{"compound": "w-boron nitride", "space_group": "P6_3mc, #186", "system": "+2.4% uniaxial strain along [1-100]", "method": "revPBE", "computed energy gap [eV]": 5.3, "lab value": "unstrained BN (phase not stated): band gap = 6.0 eV (indirect)"}